DFT results

## hexagonal lanthanum oxide, complex of a Si-for-La substitution and the O self-interstitial, charge 0, spin 1/2, about C1 symmetry, nucleus: La with 7 O at 2.37 to 2.72 Å, 2.49 Å from the atom with the most spin
r2SCAN on HSE06 geometries results
remark: this charge is never the stable one; the isotropic part lacks core polarization
isotropic hyperfine constant a_iso of ¹³⁹La: 87.9 MHz
¹³⁹La dipolar hyperfine term A_dip (A∥ = A_iso + 2A_dip): 30.3 MHz